{"compound": "Nb₂O₅(111) covered by Pb(001)", "method": "r2SCAN+rVV10 with HSE06 band edges", "electron barrier [eV]": 0.54}
{"compound": "Pd₃B–Si(100) interface", "method": "r2SCAN with HSE06 band edges", "remark": "this method failed its lab check", "electron barrier [eV]": 0.53, "hole barrier [eV]": 0.59}
{"compound": "Fe–BP(110) interface", "method": "r2SCAN with HSE06 band edges", "remark": "this method failed a lab check: a barrier's change between two contacts on one III–V crystal; this method failed a lab check: a barrier's change between two nitrides or other such compounds on Si or Ge", "electron barrier [eV]": 1.03, "hole barrier [eV]": 0.92}
{"compound": "amorphous Ga0.8La0.2O0.91N0.39 on GaN", "method": "r2SCAN with hybrid band edges", "remark": "a learned potential made the glass; this method failed a lab check: barrier for electrons", "electron barrier [eV]": 0.682}
{"compound": "Sc₃In–SiGe(110) interface", "method": "r2SCAN with HSE06 band edges", "remark": "this method failed its lab check", "electron barrier [eV]": 0.31, "hole barrier [eV]": 0.72}
{"compound": "InGaAs₂ with an a-AlBO₃ overlayer", "method": "r2SCAN with hybrid band edges", "remark": "a learned potential made the glass; this method failed its lab check", "electron barrier [eV]": 4.162, "hole barrier [eV]": 3.797}
{"compound": "hexagonal MoTe₂(0001) contacted by TaS₂(0001)", "method": "r2SCAN+rVV10 with HSE06 band edges", "remark": "this method failed a lab check: a barrier's change between two metals on one substrate", "electron barrier [eV]": 0.94, "hole barrier [eV]": 0.27}
{"compound": "Ru(0001) on Ta2O5(100) (B-type pentoxide structure)", "method": "r2SCAN+rVV10 with HSE06 band edges", "electron barrier [eV]": 1.16}
{"compound": "NdScO₃(100) contacted by MnAl(001)", "method": "r2SCAN+rVV10 with HSE06 band edges", "remark": "this method failed a lab check: a barrier's change between two metals on one substrate; 4f levels left out", "electron barrier [eV]": 1.26, "hole barrier [eV]": 4.86}
{"compound": "polar orthorhombic hafnia-structured HfO₂(210) covered by TiN(001)", "method": "r2SCAN+rVV10 with HSE06 band edges", "electron barrier [eV]": 1.77, "observed": "TiN on HfO2: Schottky barrier for electrons = 2.6 eV (polycrystalline ALD film)"}
{"compound": "ZrCr2 on ZnO(10-10)", "method": "r2SCAN with HSE06 band edges", "remark": "this method failed its lab check", "electron barrier [eV]": -0.39, "hole barrier [eV]": 2.89}
{"compound": "Pt₃Sn–AlGaN₂(101̄0) interface", "method": "r2SCAN with HSE06 band edges", "remark": "this method failed its lab check", "electron barrier [eV]": 2.36, "hole barrier [eV]": 1.82}